The (100) surface of EuCrO4 in I41/amd (10.9 Å film) was studied in r2SCAN, where its net spin moment equals 1.17 μ_B/atom. Substitutional N on the C site (N_C) in trigonal Ti2C in R-3m (1 of 12 replaced) was studied in r2SCAN, where its ΔE_sub equals -1.87 eV. Ir2NiGe4 (iridium nickel germanide) in C2/m was studied in PBEsol, where its density of states within about 0.2 eV of the Fermi energy equals 0.360 states/eV per atom, its Voigt–Reuss–Hill shear modulus equals 53.66 GPa, its E_VRH equals 141.3 GPa, its Poisson's ratio (Voigt–Reuss–Hill average) equals 0.317, its isotropic aggregate VP equals 4.332 km/s and its aggregate shear-wave velocity VS equals 2.244 km/s. Substitutional Si on the Al site (Si_Al) (site 4 of 4) in InAl2PAs2 in P3m1 (1 of 16 replaced) was studied in r2SCAN+D3(BJ) (remark: doubtful: the moment doesn't fit the electron count, so bands are partly filled on this k-mesh), where its net μ_spin per cell equals 0.556 μB and its max. atomic spin moment ms equals 0.101 μB. intermetallic Mg4In3(0001) surface in P63/m (13.2 Å thick layer) was studied in HISS (remark: doubtful), where its density of states within about 0.2 eV of the Fermi energy equals 0.264 states/eV per atom. Within HISS, a (11-20)-oriented surface of SrVZnF6 (strontium vanadium zinc fluoride) in P312 (10.8 Å thick layer) is found to have an ionisation energy of 5.78 eV. A neutral missing W atom (V_W) (site 3 of 3) in ordered W0.75Mo0.25 in C2/m (32-atom supercell, Mo-rich conditions) was studied in PBEsol (remark: doubtful), where its E_form equals 3.32 eV. Within HSE06, substitutional Sr on the Ba site (Sr_Ba) (6-fold site) in Ba4HfO6 (barium hafnium oxide) in R-3c (1 of 16 replaced) is found to have a calculated largest energy gap near the Fermi level of 4.590 eV and a calculated E_gap (HOMO-LUMO) of 4.590 eV. Ca2Li8As3P in Pm was studied in LDA (remark: doubtful: it includes the strain energy of another functional's geometry), where its E_f equals -0.93 eV atom⁻¹. Substitutional Ag on the Ir site (Ag_Ir) in intermetallic Ti2IrAl3 in P63/mmc (1 of 6 replaced) was studied in HSE06, where its density of states within about 0.4 eV of the Fermi energy equals 0.338 states/eV per atom, its spin polarisation near the Fermi level equals 19.79 % and its max. atomic spin moment ms equals 1.178 μB. Er substituting for Ag in L12 Pt3Ag in Pm-3m (1 in 8) was studied in PBEsol (remark: doubtful), where its ΔE_sub equals -3.43 eV. A nanosheet of GeTe was studied in r2SCAN, where its CBM depth below vacuum equals 3.82 eV.